{"compound": "monoclinic HfO2", "system": "O monovacancy adjacent to a Lu dopant on a Hf site (V_O–Lu_Hf), charge 0, spin 1/2, on the O site with 3 Hf at a mean 2.08 Å, about C1 symmetry, nucleus: Hf with 6 O at 2.04 to 2.23 Å, 3.44 Å from the atom with the most spin", "method": "PBEsol on HSE06 geometries", "Voronoi spin population of the atom [electrons]": 0.202}
{"compound": "one NO molecule + free-standing holey graphene (six-atom ring vacancy, 6 rim atoms each decorated with a single H)", "system": "in the physisorbed state", "method": "r2SCAN+rVV10", "nearest O–C distance (O in the molecule, C in the sheet) [Å]": 3.04, "nearest O–H distance (O in the molecule, H in the sheet) [Å]": 2.65, "r_NO of the molecule [Å]": 1.166, "maximum atomic displacement Δr_max within the membrane [Å]": 0.35, "total spin magnetic moment [Bohr magnetons]": 1}
{"compound": "p(2×1)-O/Mo(110) (0.5 ML, threefold hollow)", "system": "Cl atom (bonded to Ta, and to 2 Mo of the surface; one of 2 alike) of intact adsorbed TaCl5, at a coverage of 0.89/nm²", "method": "RPBE ΔSCF on r2SCAN+rVV10 geometries", "remark": "not checked against measurements; at best metastable, as a reacted form is lower", "ΔE_B(Cl 2p3/2) + Φ(adsorbate-free surface), relative to the average over 5 Cl bonded to Ta in gaseous TaCl5 [eV]": -2.05}
{"compound": "solid C9H18N3O6Sb (SMILES CN(C)C(=O)[O][Sb]([O]C(=O)N(C)C)[O]C(=O)N(C)C)", "system": "crystal of discrete molecules packed in P21/c, 4 f.u. in the primitive cell", "method": "rev-vdW-DF2", "remark": "this method missed its lab check on differences between like compounds; probably too high, as the crystal has no thermal expansion or disorder", "entropy change from crystal to vapour at 298 K and a pressure of 1 bar [J/(mol K)]": 260}
{"compound": "dissociation of adsorbed SiHCl3 into SiCl3* and H* on Si-terminated Mo3Si(110) bearing 3.0 CO per nm²", "system": "1.35 nm² surface supercell", "method": "harmonic transition-state theory on optB88-vdW//rev-vdW-DF2", "remark": "the same calculation in rev-vdW-DF2 missed its lab check on clean surfaces' barriers; may be too fast, as any rise to the separated fragments isn't counted", "log₁₀ of the forward rate constant k_f (s⁻¹) at 200 °C": 10.8, "log₁₀ of the forward rate constant k_f (s⁻¹) at 300 °C": 11.1, "log₁₀ of the forward rate constant k_f (s⁻¹) at 400 °C": 11.2}
{"compound": "extra Mn atom in organosilicate low-k glass (SiCOH) with one methyl group bonded to each Si", "system": "total cell charge 0, mean over cells of the lowest-energy site", "method": "DFT-r2SCAN", "remark": "the glass is a bond-switching model", "QTAIM charge of Mn [e]": 1.21, "total magnetic moment [Bohr magnetons]": 5}
{"compound": "gaseous InH2Et", "system": "name: ethyldihydridoindium", "method": "binary-encounter-Bethe (BEB) theory on G0W0 levels//ωB97X-D3(BJ)", "remark": "not checked against measurements", "electron-impact total ionization cross section (TICS) at 70 eV [Å²]": 11.5, "electron-impact total ionization cross section (TICS) at 100 eV [Å²]": 11.2, "electron-impact total ionization cross section (TICS) at 200 eV [Å²]": 8.94, "electron-impact total ionization cross section (TICS) at 500 eV [Å²]": 5.35, "electron-impact total ionization cross section (TICS) at 1000 eV [Å²]": 3.29}
{"compound": "Er-substituted polar orthorhombic Hf0.5Zr0.5O2 with Er on 6.25% of cation sites and 1.56% of the O sites vacant to compensate it", "system": "(001) film, biaxial strain ε = +2%, one Hf15Zr15Er2O63 quasirandom cell, lowest-lying unconstrained +P to −P path found, 32 f.u.", "method": "HSE06 on r2SCAN+rVV10 geometries", "remark": "4f levels left out", "computed E_g (at the transition state) [eV]": 5.0}
{"compound": "β-phase ZrF4(-111)", "system": "ligand transfer F* + SiCl2(CH3)2 → Cl* + SiFCl(CH3)2, which hands Cl to a top Zr atom (originally bonded to 6 F), surface unit cell of 1.80 nm²", "method": "transition-state theory on RPBE//r2SCAN+rVV10", "remark": "r2SCAN+rVV10 missed its lab check on barriers; the barrier may be largely the molecule's release from another site", "log10 r (r in s⁻¹ per free site) from the gas phase at 1 Torr, 150 °C": -15.1, "log10 r (r in s⁻¹ per free site) from the gas phase at 1 Torr, 250 °C": -12.2, "log10 r (r in s⁻¹ per free site) from the gas phase at 1 Torr, 350 °C": -10.2}
{"compound": "Sn_In-F complex near the a-HfO2/a-In2O3 interface", "system": "depth in a-In2O3 = 6.6 Å, relative to interface 1", "method": "DFT-HSE06", "remark": "one site in one model", "net spin moment, q = 0 [Bohr magnetons]": 0.00}
{"compound": "α-cristobalite SiO2(101) with 4.9 single Si-OH groups per nm²", "system": "reaction O-Mn(iPr-amd)* + N2H4 → O-Mn(NHNH2)* + HiPr-amd (co-reactant's ligand exchange; following O-H* + Mn(iPr-amd)2 → O-Mn(iPr-amd)* + HiPr-amd; the grafted Mn is bonded to one O and one OH of the surface; iPr-amd = N,N'-diisopropylacetamidinato), surface cell area 1.63 nm²", "method": "transition-state theory on rev-vdW-DF2//r2SCAN+rVV10", "remark": "r2SCAN+rVV10 missed its lab check on barriers; a barrierless path may exist; a lower path may exist; the products lie above the transition state", "log10 r (r in s⁻¹ per free site), from the gas phase at 1 Torr and 400 °C": 4.4, "log10[k(100 °C)/s⁻¹], starting from the adsorbed state": 5.8, "log10[k(200 °C)/s⁻¹], starting from the adsorbed state": 7.3, "log10[k(300 °C)/s⁻¹], starting from the adsorbed state": 8.2, "log10[k(400 °C)/s⁻¹], starting from the adsorbed state": 8.9}
{"compound": "amorphous indium gallium zinc oxide with an atomic ratio of In:Ga:Zn = 1:4:1", "system": "O atom (bonded to 3 Ga; 2.60 Å from the defect) at interstitial H (charge -1; as H on metal; nearest metals Ga at 1.6 Å, Zn at 2.4 Å, Ga at 2.8 Å, Zn at 2.9 Å and Ga at 3.0 Å)", "method": "HSE06 on r2SCAN geometries", "remark": "such values missed their lab check; a learned potential made the glass; usually not the lowest form at this charge", "electric quadrupole coupling constant C_Q of the O-17 nucleus [MHz]": 4.75}
{"compound": "amorphous indium gallium zinc oxide with an atomic ratio of In:Ga:Zn = 2:1:3", "system": "O atom (bonded to 2 In and 1 Zn; 2.99 Å from the defect) at an O vacancy holding one H (charge -1; as H on metal; the missing O was bonded to 3 In; nearest metals In at 2.1 Å, In at 2.6 Å, In at 2.6 Å, Ga at 2.6 Å and Ga at 3.1 Å)", "method": "DFT-r2SCAN", "remark": "not checked against measurements; a learned potential made the glass; the structure isn't a minimum in HSE06; it may ionize in a larger cell; metals trap two of the electrons, and in HSE06 such forms are almost never as stable as charge +1; without the cell's charged background, about 0.2 eV higher per unit of positive charge; with the core hole its sign may differ", "initial-state O 1s core-level binding energy shift relative to the O average in the defect-free film [eV]": -0.75, "initial-state O 1s core-level binding energy shift relative to the same atom in the defect-free structure [eV]": -0.24}
{"compound": "O2(ad) → 2 O(ad) on the dmpd-precovered Ru(10-15) surface, 1.2 dmpd per nm²", "system": "1.69 nm² cell, dmpd: 2,4-dimethylpentadienyl", "method": "harmonic transition-state theory on r2SCAN+rVV10//rev-vdW-DF2", "remark": "the same calculation in rev-vdW-DF2 missed its lab check on clean surfaces' barriers; an adsorbed state may be short-lived; it may split as it lands", "log₁₀ of the forward rate constant k_f (s⁻¹) at 200 °C": 12.7, "log₁₀ of the forward rate constant k_f (s⁻¹) at 300 °C": 12.7, "log₁₀ of the forward rate constant k_f (s⁻¹) at 400 °C": 12.8}
{"compound": "bare Re(0001)", "system": "ordered monolayer of the amine C10H6F17N (R-NH2 → RNH2*, R = 1H,1H,2H,2H-perfluorodecyl)", "method": "r2SCAN+rVV10 on rev-vdW-DF2 geometries", "remark": "not checked against measurements; a small difference, which magnifies errors", "incremental reaction energy per added molecule (2.54 → 3.05 nm⁻², negative if exothermic) [eV]": -1.6, "incremental reaction energy per added molecule (3.05 → 3.81 nm⁻², negative if exothermic) [eV]": -1.8}
{"compound": "luzonite Ga0.75Al0.25As", "system": "vanadium dopant on an Al site, ordered alloy, chemical potentials referenced to the elemental phases", "method": "DFT-HSE06", "remark": "a hybrid suits this metal reservoir poorly; not checked against measurements", "defect formation energy E^f for a mid-gap Fermi level [eV]": 0.58, "stable charge state q at midgap E_F [e]": 0.00, "E_f(q = 0, E_F = E_VBM) [eV]": 0.58, "E_f(q = -1, E_F = E_VBM) [eV]": 1.95}
{"compound": "alpha-Al2O3", "space_group": "#167", "system": "interstitial O adjacent to interstitial O (O_i–O_i), charge +2, C1 symmetry, local vibrational mode: the 2nd highest of 2, mainly a stretch of O-O", "method": "PBEsol at r2SCAN's lattice", "remark": "its lab check passed, but had no case like this", "mode frequency (harmonic) [cm-1]": 1131}
{"compound": "WCl5 adsorbed on bare Pt(111)", "system": "coverage 0.94 per nm², intact", "method": "rev-vdW-DF2", "shortest W(adsorbate)-Pt(surface) bond length [Å]": 2.52}
{"compound": "NH2- and H-passivated Si(100)-2×1 (one of each per dimer, NH2 lining one side of the row and H the other)", "system": "C atom (in C5H2F6O2; bonded to H and 2 C) of reacted hexafluoroacetylacetone (enol) (inserted into a surface Si-Si bond), at a coverage of 0.85/nm²", "method": "r2SCAN on r2SCAN+rVV10 geometries", "remark": "other products may be lower", "net Bader charge of the carbon atom in the ground state [e]": 0.04, "Bader charge on C in the core-hole state, including the charge of the hole [e]": -1.22, "core-hole-induced increase in the adsorbate's Bader electron count (overestimates CT)": 0.21}
{"compound": "hexagonal Ta2AlC", "space_group": "#194", "system": "Zn dopant on an Al site (Zn_Al)", "method": "RPBE on r2SCAN geometries", "remark": "not checked against measurements", "Zn impurity formation energy, referenced to bulk Zn and bulk Al [eV]": 0.46}
{"compound": "non-crystalline In-Zn oxide of metal composition In:Zn = 1:1", "system": "Zn atom (bonded to 4 O; 3.51 Å from the defect) at interstitial H (charge -1; as a hydroxyl; nearest metals Zn at 2.4 Å, Zn at 2.5 Å, Zn at 2.8 Å, Zn at 2.8 Å and Zn at 2.8 Å)", "method": "HSE06 on r2SCAN geometries", "remark": "such values missed their lab check; a learned potential made the glass; it may ionize in a larger cell; metals trap two of the electrons, and in HSE06 such forms are almost never as stable as charge +1", "zinc-67 quadrupolar coupling C_Q [MHz]": 26.5}
{"compound": "monoclinic ZrO2", "system": "Ti dopant on a Zr site adjacent to a Hf dopant on a Zr site (Ti_Zr–Hf_Zr), charge -2, spin 1, about C1 symmetry, nucleus: Zr with 7 O at 1.98 to 2.32 Å, 3.93 Å from the atom with the most spin", "method": "r2SCAN on HSE06 geometries", "Voronoi spin population of the atom [electrons]": 0.025}
{"compound": "O interstitial near SiO2 on both polar faces of Al0.25Ga0.75N", "system": "2.4 Å into the Al0.25Ga0.75N from interface 2, the N face, (000-1), of Al0.25Ga0.75N against SiO2, bonded to 2 Al + 2 Ga at charge +2, bonded to 2 Al + 1 Ga at charge -2, Fermi level at the VBM of Al0.25Ga0.75N, against O2 molecules", "method": "DFT-HSE06", "remark": "one site in one model; includes a wider rearrangement of the stack; the defect moves or rebonds away from this site; not checked against measurements", "defect formation energy E_f for q = +2 [eV]": -2.58}
{"compound": "a Ga vacancy near the interface of Si3N4 on the polar faces of Al0.25Ga0.75N", "system": "5.8 Å into the Al0.25Ga0.75N from interface 1, the metal face, (0001), of Al0.25Ga0.75N against Si3N4, at a site bonded to 4 N", "method": "DFT-r2SCAN", "remark": "one site in one model; a broken-symmetry spin state; the same calculation in HSE06 missed its lab check", "Hubbard U of the defect level, U_eff, with q = 0 as the middle charge state [eV]": 1.76}
{"compound": "H-decorated O vacancy near the interface of amorphous ZrO2 on amorphous Al2O3", "system": "depth in a-Al2O3 = 0.1 Å, relative to interface 1", "method": "HISS", "remark": "one site in one model; the defect moves or rebonds away from this site; a lower structure may be missing; the passivant doesn't stay bonded at the defect; includes a wider rearrangement of the stack; not checked against measurements", "passivation energy with respect to molecular H2 for E_F at midgap of amorphous ZrO2 (exothermic < 0) [eV]": -0.53}
{"compound": "interstitial N at a Σ11 (113)[1-10] symmetric tilt grain boundary in C1-structured NiSi2", "system": "Γ = 1/0.72 atoms/nm²", "method": "RPBE", "remark": "not checked against measurements; may depend strongly on the coverage; the cut leaves faces that lie above the crystal's plain ones", "Rice-Wang change in work of separation per solute atom, solute left in its as-cleaved position (negative if embrittling) [eV]": -0.48}
{"compound": "Ti on Zr's site in a stack of amorphous ZrO2 between TiN(001) electrodes with 5.2 more O per nm²", "system": "2.3 Å from the electrode's outer plane at interface 1, at a site bonded to 1 N + 6 O, 8.6×10¹³ per cm²", "method": "DFT-PBEsol", "remark": "one site in one model; includes a wider rearrangement of the stack; not checked against measurements", "formation energy at the electrode's Fermi level against hcp Ti and hcp Zr [eV]": 1.25}
{"compound": "ordered Hf0.5Zr0.5O2", "space_group": "#7", "system": "W dopant on a Hf site adjacent to an Al dopant on a Zr site (W_Hf–Al_Zr), polar orthorhombic phase, Hf and Zr in alternate (001) planes, charge -2, spin 3/2, about C1 symmetry, nucleus: Zr with 7 O at 2.02 to 2.41 Å, 3.06 Å from the atom with the most spin", "method": "PBEsol on HSE06 geometries", "remark": "not checked against measurements", "quadrupole interaction constant eQV_zz/h for zirconium-91 [MHz]": 28.6}
{"compound": "a-Ga2O3", "system": "O atom (bonded to 3 Ga; 3.41 Å from the defect) at an O vacancy (charge +2; the missing O was bonded to 3 Ga; nearest metals Ga at 2.4 Å, Ga at 2.5 Å, Ga at 2.7 Å, Ga at 3.1 Å and Ga at 3.7 Å)", "method": "DFT-r2SCAN", "remark": "not checked against measurements; a learned potential made the glass; includes a lasting rearrangement of the glass; without the cell's charged background, about 0.2 eV higher per unit of positive charge; with the core hole its sign may differ", "initial-state O 1s core-level binding energy shift relative to the O average in the defect-free film [eV]": -0.46, "initial-state O 1s core-level binding energy shift relative to the same atom in the defect-free structure [eV]": -0.27}
{"compound": "β-Si3N4(0001) with 6.0 NH2 and 6.0 NH per nm²", "system": "reaction N-H* + Al(OMe)3 → N-Al(OMe)2* + MeOH (first ligand exchange), 1.50 nm² cell", "method": "rev-vdW-DF2//r2SCAN+rVV10", "remark": "r2SCAN+rVV10 missed its lab check on barriers; a higher saddle may lie on the way; a lower path may exist", "E_a (from the adsorbed state) [eV]": 1.47, "E_TS relative to the separated reactants [eV]": -0.46, "ΔE‡_rev (adsorbed products → TS) [eV]": 0.65}
{"compound": "Tb-substituted polar orthorhombic HfO2 with Tb on 6.25% of cation sites and 1.56% of the O sites vacant to compensate it", "system": "cell relaxed to zero stress, single Hf30Tb2O63 SQS, all units switched together through Pbcm, oxygen penetrating the cation planes", "method": "r2SCAN+rVV10", "remark": "not checked against measurements", "energy barrier for polarization reversal [meV per formula unit]": 161.1, "energy difference between the reversed and initial states at fixed dopant positions [meV per formula unit]": 3.6, "P_sp (half the switching charge along c) [μC/cm2]": 67.0}
{"compound": "hydroxyl-covered wurtzite-type ZnO(0001) bearing 5.6 bridge-bonded OH groups per square nanometer", "system": "C atom (bonded to 3 H and Si; one of 2 alike) of intact adsorbed SiMe2(NMe2)2, at a coverage of 0.92/nm²", "method": "PBEsol ΔSCF on r2SCAN+rVV10 geometries", "remark": "its lab check passed, but had no case like this; the slab has an unscreened polarization field; the slab's own field lowers the top's lines by roughly 0.2 eV against the substrate's; a bond of the surface opens", "C 1s core-level binding energy (CLBE, from the surface's pre-adsorption vacuum level, aligned to one measured peak) [eV]": 287.03}